Simulation summary

HSE06 (relaxed in HSE06) run on hydrogen interstitial (H_i) in amorphous In-Zn oxide with In:Zn = 1:5, mean over sites (remark: a learned potential made the glass; not checked against measurements) finished: lowest single-hop barrier (charge +1, the proton moves to another O) = 0.66 eV
r2SCAN on r2SCAN+rVV10 geometries run on fluorine-doped silicate glass (SiOF) with 7 at% F (Si36F8O68 supercell), reaction Si-O + NH3 → Si-NH2 + H-O of one molecule with one Si-O bond, at one 1.62 Å bond picked as typical, with the attacked Si bonded to 4 O, and the leaving O to 2 Si at an angle of 150° to the bond (remark: the same calculation in r2SCAN+rVV10 missed its lab check on reaction energies; the glass is a bond-switching model) finished: reaction energy (from the free gas and the empty glass, negative if favourable) = 0.96 eV
PBEsol + Boltzmann transport run on SrPd5 (space group P6/mmm, hexagonal) (remark: the same calculation in r2SCAN missed its lab check) finished: phonon-limited resistivity at 295 K (along a) = 19.9 μΩ cm, phonon-limited resistivity at 295 K (along c) = 14.9 μΩ cm, phonon-limited resistivity at 295 K (averaged over directions) = 17.9 μΩ cm
rev-vdW-DF2 run on amorphous SiO2 with 4.1 OH per nm², band of the O-H stretch of OH bonded to Si (2 modes per cell) at the reacting site before the step O-H* + SiHCl3 → O-SiHCl2* + HCl, 1.5 nm² cell (remark: one small patch, and a learned potential made the glass) finished: mean length of the stretching bonds = 0.970 Å
HSE06 run on monoclinic HfO2 (space group P21/c), vacancy of Hf, charge -1, spin 1/2, about C1 symmetry, nucleus: O with 1 O at 1.32 Å and 2 Hf at 2.17 to 2.36 Å, 1.32 Å from the atom with the most spin (remark: the state is in doubt) finished: net p spin on the atom (in its PAW sphere) = 0.246 electrons
r2SCAN on HSE06 geometries run on alpha-gallium(III) nitride, Mg_Ga-V_N pair, charge +1, spin 1/2, about Cs symmetry, nucleus: Mg with 3 N at 1.99 to 2.01 Å, part of the defect, 3.44 Å from the atom with the most spin (remark: this charge is never the stable one) finished: quadrupole coupling eQVzz/h of ²⁵Mg = 26.2 MHz, net spin on the atom (in its Voronoi cell) = 0.108 electrons
HSE06 on r2SCAN+rVV10 geometries run on free-standing Hf0.5Zr0.5O2 slab (parent phase: monoclinic P21/c, orientation: (001), cation layers: 6), Hf and Zr in alternate planes, with 2 HCl taken up on each face per 27 Å² cell (remark: not checked against measurements; sensitive to the arrangement of H) finished: magnitude of the difference between its faces' vacuum levels = 0.17 eV, change in ionisation energy from the bare film (from the bulk band edge, mean of both faces) = 1.33 eV
r2SCAN on r2SCAN+rVV10 geometries run on pristine β-Si3N4(0001), surface Si atom (bonded to 3 N, and to C of the adsorbate; 0.3 Å below the adsorbate-free surface's top heavy atom) beside the adsorbed product of the step SiMe3(NMe2) → SiMe3* + NMe2*, coverage 0.67 per nm² (remark: the surface is metastable, as it has a lower form; the product may have lower forms) finished: Bader charge of Si (ground state) = 2.97 e, Bader charge of Si (with the core hole, counting its charge) = 2.69 e
B2GP-PLYP-D3(BJ)//ωB97X-D3(BJ) run on unimolecular gas-phase decomposition of C(OH)2 to C(OH) + OH (remark: not checked against measurements) finished: bond dissociation energy at 0 K = 4.57 eV
r2SCAN+rVV10 run on OH-terminated α-Al2O3(0001) with 15.3 bridging OH nm⁻², band of the antisymmetric deformation of CH3 bonded to N (mixed with the antisymmetric deformation of CH3 bonded to Si; 4 modes per cell) at the reacting site after the step O-H* + SiMe2(NMe2)2 → O-SiMe2(NMe2)* + HNMe2, 1.4 nm² cell (remark: such values missed their lab check in r2SCAN+rVV10; the product may have lower forms) finished: harmonic wavenumber of the band's lowest mode = 1473 cm-1, harmonic wavenumber of the band's highest mode = 1509 cm-1, harmonic wavenumber (as seen by a field normal to the surface) = 1500 cm-1, harmonic wavenumber (as seen by a field parallel to the surface) = 1489 cm-1
rev-vdW-DF2 run on Ta_Co in CoSi(100) (Co/Si-terminated, site depth 3.0 Å) finished: height of Ta above the clean surface's top atoms = -2.82 Å, displacement of Ta from the lattice site = 0.23 Å, distance from Ta to the nearest Co = 2.50 Å, distance from Ta to the nearest Si = 2.52 Å, Bader charge of Ta = 0.98 e, largest displacement of a host atom = 0.50 Å
optB88-vdW//rev-vdW-DF2 run on Mo((CH3)3CN)2(N(CH3)2)2 adsorbed on Mo(110) precovered with 9.1 O per nm², 1.75 nm² cell (remark: the same calculation in rev-vdW-DF2 missed its lab check on clean surfaces; the layer rearranges into a higher form than its reference, and a lower one may exist) finished: adsorption energy (negative if bound) = -3.06 eV, change in adsorption energy from the clean surface (positive if weaker) = 1.63 eV
PBEsol (partly with r2SCAN force constants) + T-matrix and Boltzmann transport run on 4H-carborundum, Ge_C defect, 4H polytype, hexagonal (h) C site, neutral, 1e20 defects/cm³, averaged over directions (remark: the same calculation in r2SCAN missed its lab check) finished: lattice thermal conductivity at 200 K = 277 W/(m K), lattice thermal conductivity at 400 K = 125 W/(m K), lattice thermal conductivity at 600 K = 85.9 W/(m K)
RPBE//r2SCAN+rVV10 run on initially bare Si0.5Ge0.5(100), with buckled dimers (p(2×2)), after adsorbing 16.3 F per nm², 1.23 nm² cell (remark: a rebuilt layer, which a real surface needn't reach; one random arrangement of the alloy; r2SCAN+rVV10 missed its lab check on level shifts) finished: shift of the vacuum level from the unmodified surface (against the potential deep in the slab) = 1.17 eV
r2SCAN run on Ir (space group Fm-3m), Li on Ir's site at the top of the slip by 1/6[11-2] on (111) (remark: not checked against measurements) finished: segregation energy (on the site nearest the fault plane, negative if bound) = -0.114 eV, change in the fault energy per 1% of sites (estimated for a dilute random solution) = -5.8 mJ/m²
DD-r2SCAN run on diamond-cubic germanium (space group Fd-3m, cubic), N_Ge defect, net spin 0 μB at charge +1 and 1 μB at charge 0 finished: mass-weighted displacement ΔQ between the charge states (+1/0) = 0.82 amu^½ Å, largest displacement of an atom between the charge states (+1/0) = 0.02 Å
RPBE//rev-vdW-DF2 run on the reaction Al(C2H5)3* → Al(C2H5)2* + C2H5* on Al/Ni-terminated NiAl(110) precovered with 6.4 CO per nm², 0.94 nm² cell (remark: the saddle has no imaginary mode on a rigid slab; it binds differently on the clean surface) finished: energy of the transition state less that on the clean surface, both relative to the gas = 1.47 eV
r2SCAN+rVV10//rev-vdW-DF2 run on N(CH3)3 adsorbed on θ-CuAl2(001) with Al termination (remark: the same calculation in rev-vdW-DF2 missed its lab check) finished: adsorption energy (negative if bound) = -1.06 eV, formation energy (against CH4(g), NH3(g) and H2(g)) = 1.90 eV
ωB97X-D3(BJ) run on prereaction complex for HfCl4(g) + Si(OH)(OSiH3)3(g) → Hf(OH)Cl3(g) + SiCl(OSiH3)3(g), singlet; second reactant: a molecular model of a lone silanol; surface modeled: silica finished: Hf-Cl distance (bond that the reaction breaks) = 2.43 Å, Hf-Cl Mayer bond order (bond that the reaction breaks) = 0.94, Si-O distance (bond that the reaction breaks) = 1.67 Å, Si-O Mayer bond order (bond that the reaction breaks) = 1.09, Hf-O distance (bond that the reaction forms) = 2.35 Å, Hf-O Mayer bond order (bond that the reaction forms) = 0.33
HSE06 ΔSCF on r2SCAN+rVV10 geometries run on gaseous trimethylaluminium (AlMe3), Al atom (bonded to 3 C), isolated molecule (remark: its lab check passed, but lacked some of these elements; its calibration, in a metal, may not carry over) finished: core-level Al 2p3/2 binding energy (from the vacuum level, calibrated to one measured line) = 79.30 eV
B2GP-PLYP-D3(BJ)//ωB97X-D3(BJ) run on gaseous SeO2(OH)2, name: dihydroxodioxoselenium (remark: not checked against measurements) finished: vertical ionization energy = 12.22 eV, adiabatic ionization energy = 11.38 eV, vertical electron affinity = 0.12 eV, adiabatic electron affinity = 1.76 eV, anion vertical detachment energy = 3.65 eV
PBEsol run on IGZO (space group R3m, rhombohedral), P_Ga defect, ordered model, charge +2 (remark: its small supercell probably lowers the symmetry) finished: on-site force constant of P (softest direction) = 18.3 eV/Å², on-site force constant of P (intermediate direction) = 47.7 eV/Å², on-site force constant of P (stiffest direction) = 47.9 eV/Å²
r2SCAN ΔSCF on r2SCAN+rVV10 geometries run on bare (111)-oriented rhodium surface, Mo atom (bonded to 6 F, and to Rh of the surface) of intact adsorbed MoF6, coverage 1.01 per nm² (remark: not checked against measurements; less sure for a transition metal in a compound) finished: core-level Mo 3d5/2 binding-energy shift (relative to Mo bonded to 6 F in gaseous MoF6, after adding the adsorbate-free surface's work function) = -7.66 eV, initial-state part of the Mo 3d5/2 shift (relative to Mo bonded to 6 F in gaseous MoF6, after adding the adsorbate-free surface's work function) = -3.26 eV, final-state (screening) part of the Mo 3d5/2 shift (relative to Mo bonded to 6 F in gaseous MoF6, after adding the adsorbate-free surface's work function) = -4.40 eV
transition-state theory on optB88-vdW//r2SCAN+rVV10 run on amorphous Ta2O5 with 4.7 OH per nm², reaction [C5H7O2]* + Ru(tmm)(CO)3 → [C5H7O2]Ru(tmm)(CO)2* + CO (Ru(tmm)(CO)3 = tricarbonyl(trimethylenemethane)ruthenium) at a full inhibitor layer of acetylacetone (enol) (bound by Hacac + OH* → C5H7O2* + H2O; 3.1 per nm²), less one molecule per cell,, 1.27 nm² cell, gas at 10 Pa (remark: not checked against measurements; one patch of a glass that a learned potential made; the slab has a lower form; with estimated vibrations) finished: log10 of the rate constant of the reaction from the adsorbed state in s⁻¹ (250 °C) = -2.8
r2SCAN with semicore states run on amorphous Ga2O3, O atom (bonded to 3 Ga at 1.91 to 2.01 Å), defect-free, quenched sample 3 (remark: such values missed their lab check; a learned potential made the glass) finished: quadrupole coupling C_Q of ¹⁷O = 5.07 MHz
vdW-DF2 run on Hf(OMe)4 adsorbed on Ru(0001), with a quarter layer of O in hcp hollows (2×2), coverage 0.99 per nm², intact (remark: not checked against measurements; counts from the monomer, though the vapour can be largely dimers) finished: adsorption energy (negative if bound) = -1.82 eV
ωB97M-V/SMD//B3LYP-D4 with no outer waters run on aqueous conversion of [CuF(H2O)2] (T-shaped, singlet) to [CuF(H2O)] (linear, singlet), balanced by liquid water (remark: not checked against measurements) finished: standard Gibbs energy change at 25 °C = -6.1 kJ/mol
transition-state theory on rev-vdW-DF2//r2SCAN+rVV10 run on hydroxylated MgO(111), with 13.1 bridging OH per nm², reaction O-H* + InMe3 → O-InMe2* + CH4 (first ligand exchange), 0.91 nm² cell (remark: r2SCAN+rVV10 missed its lab check on barriers) finished: log10 of the rate constant of crossing the barrier in s⁻¹ (from the adsorbed state, 100 °C) = 3.5, log10 of the rate constant of crossing the barrier in s⁻¹ (from the adsorbed state, 200 °C) = 5.5, log10 of the rate constant of crossing the barrier in s⁻¹ (from the adsorbed state, 300 °C) = 6.7, log10 of the rate constant of crossing the barrier in s⁻¹ (from the adsorbed state, 400 °C) = 7.7
transition-state theory on r2SCAN+rVV10 run on adsorbed Pt monomer at a type-B step (triangular microfacet) on Cu(111) (remark: this method missed its lab check on barriers; the adatom is metastable, as it's lower once it enters or rearranges the surface) finished: rate per path of descending the step by a hop (25 °C) = 2.1e-05 s⁻¹, rate per path of descending the step by a hop (100 °C) = 0.051 s⁻¹, rate per path of descending the step by a hop (250 °C) = 360 s⁻¹, rate per path of descending the step by a hop (400 °C) = 50000 s⁻¹
r2SCAN+rVV10 run on CF on the hydroxylated (-111) facet of monoclinic-phase ZrO2 bearing 4.5 bridging OH nm⁻², coverage 0.75 per nm², intact (remark: at best metastable, as a reacted form is lower in r2SCAN+rVV10; a bond of the surface opens) finished: deformation energy of the surface = 3.40 eV, deformation energy of the adsorbate = 0.22 eV, interaction energy of the deformed adsorbate and surface = -5.57 eV, nonlocal dispersion term of the adsorption energy = -0.10 eV, zero-point energy change on adsorption = 0.11 eV, highest harmonic wavenumber of the adsorbate = 1190 cm-1
r2SCAN+rVV10 run on organosilicate glass (SiCOH) with CH3/Si = 1 (Si22C22O33H66 model), reaction Si-O + HCl → Si-Cl + H-O of one molecule with one Si-O bond, at one 1.61 Å bond picked as typical, with the attacked Si bonded to 3 O and 1 C, and the leaving O to 2 Si at an angle of 149° to the bond, in the product (remark: the glass is a bond-switching model) finished: Bader charge of the attacked Si = 3.05 e, Bader charge of the leaving O = -1.47 e, Bader charge of the molecule's Cl = -0.77 e, Bader charge of the transferred H = 0.64 e
HSE06 ΔSCF on r2SCAN geometries run on sinoite (disilicon dinitride oxide), B_Si-O_N pair, charge 0, atom: B with 1 O at 1.38 Å and 2 N at 1.47 to 1.50 Å, part of the defect (remark: such values missed their lab check, which had only other elements) finished: core-level B 1s binding-energy shift (relative to B on Si's site at charge -1) = 1.21 eV